First-principles data

compound  symmetry  case  method  remark  result
α-Al2O3  R-3c  Y on Al's site next to Zn on Al's site, charge 0, spin 1/2, about C1 symmetry, nucleus: Al with 6 O at 1.84 to 1.98 Å, 1.87 Å from the atom with the most spin  hybrid DFT (HSE06)  the isotropic part lacks core polarization  principal ²⁷Al hyperfine coupling of smallest magnitude -17.5 MHz; principal ²⁷Al hyperfine coupling of second-largest magnitude -20.0 MHz; aluminum-27 A-tensor principal value with the largest magnitude -20.7 MHz
Si₄O₅N₂/Si(001) interface  -  Si atom (bonded to 1 H at 1.50 Å and 3 Si at 2.36 to 2.43 Å; bonded to the added H; 0.8 Å into the Si from the interface) at an O vacancy with added H (charge +1; 0.1 Å into the Si from the interface) in a stack  r2SCAN ΔSCF on HSE06 geometries  atoms' shifts narrowly missed their lab check; one small model of the interface; the frozen core made Si's shifts 12% too large in test molecules  Si 2p core-level binding-energy shift ΔEB from the average peak position inside the pristine silicon 0.73 eV
reaction Si₂Cl₆* → SiCl₂SiCl₃* + Cl* on Ni-terminated δ-Ni₂Si(100) (axes b < a < c) precovered with 1.9 CH₂CHCH₂ per nm²  -  lateral cell area: 1.05 nm²  optB88-vdW//rev-vdW-DF2  the same calculation in rev-vdW-DF2 missed its lab check on clean surfaces' barriers; the saddle is mainly another motion than the bond's breaking  activation energy from the adsorbed reactant 0.29 eV
c-boron arsenide  -  interstitial H atom, spin-polarized, total moment 1 μB at charge state 0 and 0 μB at charge state -1, not the lowest-energy structure but a metastable one at charge state -1  hybrid DFT (HSE06)  such barriers missed their lab check, and real ones can be far lower  classical electron capture barrier at charge 0 from the configuration coordinate diagram 0.09 eV; Marcus electron-capture barrier, q = 0 0.03 eV
(101) face of alpha-cristobalite SiO₂ carrying 4.9 hydroxyls per square nanometre as single silanols  -  O atom (in GeH3O3; bonded to O and Ge) of the adsorbed product of the step O-GeH3* + O3 → O-GeH2(OOOH)* (earlier: Ge2H6 binds at O-H and loses GeH3 as GeH4; GeH3 = germyl), surface coverage 0.61 nm⁻²  HSE06 ΔSCF on r2SCAN+rVV10 geometries  its lab check passed, but had no case like this; the product may have lower forms  O 1s BE (vs. E_vac of the adsorbate-free surface, one-point calibration to experiment) 538.76 eV; binding energy offset of the oxygen 1s photoemission peak from the substrate's own peak 0.81 eV
hydroxylated (001) face of anatase-phase TiO₂ bearing 4.7 terminal OH groups per square nanometer  -  Br atom (bonded to Hf, and to Ti of the surface; one of 4 alike) of intact adsorbed HfBr4, surface coverage 0.78 nm⁻²  HSE06 ΔSCF on r2SCAN+rVV10 geometries  its lab check passed, but had no case like this; the real surface's full reconstruction is left out  Br 3d5/2 BE (vs. E_vac of the adsorbate-free surface, one-point calibration to experiment) 74.21 eV
the gas-phase ligand exchange Ir(Me-amd)(CO)2 + SiH3N(CH3)2 → Ir(N(CH3)2)(CO)2 + SiH3N(C(CH3)(NCH3))(CH3)  -  Me-amd: N,N'-dimethylacetamidinate  ωB97X-D3(BJ)  -  change in entropy from reactants to products at 298 K and 1 bar -9.4 J/(mol K); zero-point energy correction to the reaction enthalpy 2.2 kJ/mol
adsorbate-free CaO(100)  -  reaction Ca* + 2 Hhfac(g) → Ca vacancy holding 2 H + Ca(hfac)2(g) at a top Ca atom (originally bonded to 5 O), A = 1.37 nm² per surface cell  ωB97M-V//r2SCAN+rVV10  r2SCAN+rVV10 missed its lab check on which materials etch  energy change of the overall reaction per etched atom -1.03 eV